First-principles data

Calculations on Zn₂InSbO₆ (R3, #146) with G0W0@r2SCAN yield a calculated difference between the direct and fundamental G0W0 band gaps without excitonic effects of 0.00 eV.